Computed values

compound & space group & case & functional & work function Φ [eV] \\
\hline
Sr₆N₂OF₃ & C2/m & (0 1 0) facet, 11.1 Å thick & DFT-PBEsol & 2.71 \\